r²SCAN+U gives Cu₃MgSi₄O₁₂ [P2₁/m] a calculated least direct gap of 2.71 eV.
r²SCAN+rVV10 gives FeSc₂TaS₆ [P6₃/mcm] a largest atomic moment of 3.17 μB, a magnetisation of 0.00 T, a size of the spin polarisation at Fermi level of 0.00 % and a lead of parallel spins over the best other order of -48 meV per magnetic atom.
r²SCAN+rVV10 predicts that ZnSnSiO5 [P-1] has a formation energy of -2.26 eV/atom.
r²SCAN+U gives MoO(PO₄) [P4/n] a calculated band gap of 2.13 eV.
r²SCAN+rVV10 gives NaSr2CdSnBi [P3m1] a calculated least direct gap of 0.49 eV.
r2SCAN meta-GGA gives Ba₂Sm₂Mn₄O₁₁ [P2] (remark: 4f moments left out) a net magnetic moment of 0.84 μB/atom.
r²SCAN+rVV10 gives ZrWMoO₇ [P1̄] a volume of 11.9 Å³/atom.
r2SCAN meta-GGA gives NiB₈ [P1̄] a formation energy of 0.00 eV/atom.
r²SCAN+rVV10 gives Rb₂K₂ZrPo₄ [P2₁2₁2₁] a net magnetic moment of 0.00 μB/atom.
r²SCAN+rVV10 gives KNb6Te8 [P-3] a formation energy of -0.64 eV/atom.
r²SCAN+rVV10 gives the ZnReCl₆(112̄6) surface [P3̄1c] a surface energy of 0.24 J/m2.
r2SCAN meta-GGA gives TiTaCr [Cmcm] a volume of 15.8 Å³/atom.
r2SCAN meta-GGA predicts that the (010) surface of FeNi2 [Cmcm] has a work function of 4.86 eV.
r²SCAN+U predicts that the (0001) surface of MnSnO₃ (manganese metastannate) [R3c] has a surface energy of 1.10 J/m2.
r²SCAN+rVV10 predicts that Ba₂HgSn [Fm3̄m] has a density of 6.73 g/cm³, an energy above competing phases of -28 meV/atom and a cohesive energy of 2.94 eV/atom.
HSE06 hybrid DFT predicts that MgV4O5 [I4/m] has a largest atomic moment of 2.17 μB, a magnetisation of 0.00 T and a lead of parallel spins over the best other order of -317 meV per magnetic atom.